Computed values

formula & space group & case & theory & remark & result \\
\hline
yttrium gold telluride YAuTe$_{2}$ & Cm & - & r2SCAN+rVV10 and r2SCAN & - & α$_{e}$ 0.721; electron polaron binding energy 13 meV; Fröhlich coupling constant α for holes 0.739; binding energy of the hole polaron 13 meV; hole polaron effective mass 0.51 m_e; averaged LO-phonon energy E$_{LO}$ 17 meV \\
Ag$_{2}$SnTeS$_{2}$ & Cmc2$_{1}$ & electrons & HSE06 + SOC & - & (S²σ/τ)_max at T = 600 K subject to abs(S) ≥ 100 μV/K 3.9 ×10¹⁰ W/(m K² s); (S²σ/τ)_max at T = 900 K subject to abs(S) ≥ 100 μV/K 7.1 ×10¹⁰ W/(m K² s) \\
calcium silver fluoride CaAg$_{6}$F$_{8}$ & R$\bar{3}$ & - & r2SCAN meta-GGA & - & highest polar LO phonon frequency 375 1/cm \\
CuCrHfS4 & Imma & - & r2SCAN meta-GGA & - & root-mean-square displacement of copper atoms along a at 298 K 0.103 Å; b-axis RMS displacement of Cu at 298 K 0.100 Å; rms displacement of Cu along c at 298 K 0.104 Å; root-mean-square displacement of chromium atoms along a at 298 K 0.079 Å; b-axis RMS displacement of Cr at 298 K 0.076 Å; rms displacement of Cr along c at 298 K 0.079 Å \\
silver cobalt palladium oxide AgCoPdO$_{4}$ & Imma & - & r2SCAN+U & - & α$_{e}$ 0.262; electron polaron binding energy 16 meV; polaron effective mass m*$_{p}$ (electron) 0.71 m_e; averaged LO-phonon energy E$_{LO}$ 60 meV \\
Nb-Ga compound Nb$_{3}$Ga$_{2}$ & P4/mbm & - & r2SCAN meta-GGA & - & electrical resistivity along the a axis at 300 K 26 μΩ-cm; c-axis resistivity at 300 K 12 μΩ-cm \\
lutetium platinum boride LuPt$_{2}$B & P6$_{2}$22 & holes & r2SCAN + SOC & The undoped crystal's own electrons and holes change the coefficient by 10 μV/K or more up to 10²¹ per cm³ at 300 K, up to 10²¹ at 600 K and up to 10²¹ at 900 K, and the second set's often at heavier doping and lower temperature too. Those values, of which some even have their sign reversed, hang on the overlap, and on giving electrons and holes the same relaxation time. r2SCAN can close a real gap. HSE06 gives these bands no gap & thermopower S with 1e+18 carriers/cm³ at 900 K -11 μV/K; thermopower S with 1e+19 carriers/cm³ at 900 K -11 μV/K; thermopower S with 1e+20 carriers/cm³ at 900 K -6 μV/K; thermopower S with 1e+21 carriers/cm³ at 900 K 27 μV/K \\
anti-ReO3 Cu$_{3}$N & - & electrons & r2SCAN + SOC & The undoped crystal's own electrons and holes change the coefficient by 10 μV/K or more up to 10¹⁸ per cm³ at 300 K, up to 10¹⁹ at 600 K and up to 10²⁰ at 900 K, and the second set's often at heavier doping and lower temperature too. Those values hang on the gap, and on giving electrons and holes the same relaxation time. r2SCAN usually makes a gap too narrow. HSE06 gives these bands a gap of 0.76 eV & thermopower S with 1e+18 carriers/cm³ at 900 K -150 μV/K; thermopower S with 1e+19 carriers/cm³ at 900 K -163 μV/K; thermopower S with 1e+20 carriers/cm³ at 900 K -185 μV/K; thermopower S with 1e+21 carriers/cm³ at 900 K -73 μV/K \\
LaAl(BO3)2 & R-3 & - & r2SCAN meta-GGA & - & centre of the most intense infrared absorption band 1261 1/cm; integrated IR intensity (strongest peak) 4692 km/mol; total IR intensity 8855 km/mol; highest polar LO phonon frequency 1401 1/cm \\
Fe12CoGe3 & Pm-3m & - & r2SCAN meta-GGA & - & average frequency weighted by the Fe partial VDOS 207 1/cm; average frequency weighted by the Co partial VDOS 181 1/cm; average frequency weighted by the Ge partial VDOS 161 1/cm \\
GaTaF6 & Fm-3m & electrons & HSE06 + SOC & The electrons are so heavy that they may hop rather than move in bands, which the calculation assumes & thermopower S with 1e+18 carriers/cm³ at 300 K -759 μV/K; thermopower S with 1e+19 carriers/cm³ at 300 K -561 μV/K; thermopower S with 1e+20 carriers/cm³ at 300 K -363 μV/K; thermopower S with 1e+21 carriers/cm³ at 300 K -167 μV/K \\
Cd$_{4}$Te$_{3}$Se & R3m & holes & r2SCAN + SOC & The undoped crystal's own electrons and holes change the coefficient by 10 μV/K or more up to 10¹⁹ per cm³ at 900 K, and the second set's often at heavier doping and lower temperature too. Those values hang on the gap, and on giving electrons and holes the same relaxation time. r2SCAN usually makes a gap too narrow. HSE06 gives these bands a gap of 0.91 eV & thermopower S with 1e+18 carriers/cm³ at 600 K 484 μV/K; thermopower S with 1e+19 carriers/cm³ at 600 K 299 μV/K; thermopower S with 1e+20 carriers/cm³ at 600 K 140 μV/K; thermopower S with 1e+21 carriers/cm³ at 600 K 65 μV/K \\
calcium titanium oxide Ca$_{2}$Ti$_{7}$O$_{16}$ & R$\bar{3}$ & - & r2SCAN meta-GGA & - & rms displacement of Ca along c at 298 K 0.071 Å; rms vibrational amplitude of calcium in a direction perpendicular to c at 298 K 0.076 Å; rms displacement of Ti along c at 298 K 0.067 Å; rms vibrational amplitude of titanium in a direction perpendicular to c at 298 K 0.066 Å; rms displacement of O along c at 298 K 0.071 Å; rms vibrational amplitude of oxygen in a direction perpendicular to c at 298 K 0.073 Å \\
Sr2BN2Cl & Pnma & - & r2SCAN meta-GGA & - & F$_{vib}$(50 K) 67 meV/atom; F$_{vib}$(100 K) 64 meV/atom; F$_{vib}$(200 K) 49 meV/atom; F$_{vib}$(298 K) 27 meV/atom; F$_{vib}$(600 K) -81 meV/atom; F$_{vib}$(1000 K) -277 meV/atom \\
ZnMnTe2 & P-4m2 & - & r2SCAN+rVV10 & - & highest lattice vibrational frequency 221 1/cm; ω$_{LO}$,max at Γ 221 1/cm; average phonon frequency 128 1/cm; Debye temperature Θ$_{D}$ based on the mean phonon frequency ⟨ω⟩ 245 K; widest phononic band gap 26 1/cm; vibrational zero-point energy 23.8 meV/atom \\
potassium vanadium sulfide KV$_{5}$S$_{8}$ & Cm & - & r2SCAN meta-GGA & - & F$_{vib}$(50 K) 43 meV/atom; F$_{vib}$(100 K) 41 meV/atom; F$_{vib}$(200 K) 29 meV/atom; F$_{vib}$(298 K) 6 meV/atom; F$_{vib}$(600 K) -103 meV/atom; F$_{vib}$(1000 K) -306 meV/atom \\